Computed values

Compound; Case; Functional; Remark; Result
homoatomic Rh adatoms on the rhodium (100) surface; 1.16 nm² cell; optB88-vdW//rev-vdW-DF2; "not checked against measurements; at best metastable in rev-vdW-DF2; lies above a mixture of thinner and denser layers in rev-vdW-DF2"; ΔEf per adsorbate at 15.5 nm^-2 vs. Rh(s), mean 0.14 eV
an adlayer of CH3C on Al-terminated NiAl(100); 1.0 nm² cell; optB88-vdW//rev-vdW-DF2; not checked against measurements; "E_f per adsorbate at 1.0 nm⁻² (average, referenced to CH4(g) and H2(g)) 1.30 eV; E_f per adsorbate at 2.0 nm⁻² (average, referenced to CH4(g) and H2(g)) 1.33 eV; E_f per adsorbate at 3.0 nm⁻² (average, referenced to CH4(g) and H2(g)) 1.48 eV; E_f per adsorbate at 4.0 nm⁻² (average, referenced to CH4(g) and H2(g)) 1.67 eV; E_f per adsorbate at 5.0 nm⁻² (average, referenced to CH4(g) and H2(g)) 1.75 eV; E_f per adsorbate at 6.0 nm⁻² (average, referenced to CH4(g) and H2(g)) 1.83 eV"
adlayer of hfac on Ir(100); 1.86 nm² cell, hfac: hexafluoroacetylacetonate; rev-vdW-DF2; "not checked against measurements; a forced packing, past saturation"; "adlayer energy of formation normalised per adsorbate, 3.2 adsorbates per nm², reference gases H2O, CH4, HF and H2 8.97 eV; adlayer energy of formation normalised per adsorbate, 3.8 adsorbates per nm², reference gases H2O, CH4, HF and H2 9.60 eV"
adlayer of EtCp on Al-terminated Ni2Al3(10-11); 1.21 nm² cell; optB88-vdW//rev-vdW-DF2; not checked against measurements; "E_f per adsorbate at 0.8 nm⁻² (average, referenced to CH4(g) and H2(g)) 5.18 eV; E_f per adsorbate at 1.7 nm⁻² (average, referenced to CH4(g) and H2(g)) 5.29 eV; E_f per adsorbate at 2.5 nm⁻² (average, referenced to CH4(g) and H2(g)) 5.42 eV; E_f per adsorbate at 3.3 nm⁻² (average, referenced to CH4(g) and H2(g)) 5.74 eV; E_f per adsorbate at 4.1 nm⁻² (average, referenced to CH4(g) and H2(g)) 6.00 eV"
an adlayer of acac on Al/Ru-terminated RuAl(110); 1.01 nm² cell, acac: acetylacetonate; rev-vdW-DF2; not checked against measurements; "Ē_f per adsorbate (θ = 1.0 nm⁻², zero of energy: CH4(g), H2O(g), H2(g)) 3.37 eV; Ē_f per adsorbate (θ = 2.0 nm⁻², zero of energy: CH4(g), H2O(g), H2(g)) 3.33 eV; Ē_f per adsorbate (θ = 3.0 nm⁻², zero of energy: CH4(g), H2O(g), H2(g)) 3.58 eV; Ē_f per adsorbate (θ = 3.9 nm⁻², zero of energy: CH4(g), H2O(g), H2(g)) 4.38 eV"
OH adlayer on Al-terminated D0₂₃ ZrAl3(110); 1.47 nm² cell; RPBE//rev-vdW-DF2; not checked against measurements; "E_f per adsorbate at 0.7 nm⁻² (average, referenced to H2O(g) and H2(g)) -1.32 eV; E_f per adsorbate at 2.0 nm⁻² (average, referenced to H2O(g) and H2(g)) -1.32 eV"